VFeP in P21/m / r²SCAN / occupation n_3d per V atom 4.1 / occupied V 3d band center relative to the Fermi level -2.23 eV / occupation n_3d per Fe atom 7.0 / occupied Fe 3d band center relative to the Fermi level -2.24 eV / occupation n_3p per P atom 3.7 / occupied P 3p band center relative to the Fermi level -5.46 eV
α-P4S4 in C2/c / r²SCAN+rVV10 / occupation n_3p per P atom 3.1 / occupation n_3p per S atom 4.3 / barycentre of the filled part of the S 3p band referenced to the valence band edge E_v -3.39 eV
CaRhIn5 in P4/mmm / r²SCAN / occupation n_4d per Rh atom 8.5 / occupied Rh 4d band center relative to the Fermi level -2.40 eV / occupation n_5s per In atom 1.2 / occupied In 5s band center relative to the Fermi level -5.55 eV / occupation n_5p per In atom 2.1 / occupied In 5p band center relative to the Fermi level -3.04 eV
LaPt2ZnGa in I-4m2 / r²SCAN / occupation n_5d per La atom 2.0 / occupied La 5d band center relative to the Fermi level -2.97 eV / occupation n_4f per La atom 0.2 / occupied La 4f band center relative to the Fermi level -2.26 eV / occupation n_5d per Pt atom 9.1 / occupied Pt 5d band center relative to the Fermi level -3.54 eV